DFT results

Al3PS3 (Pc) was studied in PBEsol's harmonic phonons, where its ΔEg(ZPR) at fixed lattice constants equals -185 meV and its fixed-cell bandgap shift ΔEg at T = 300 K equals -338 meV.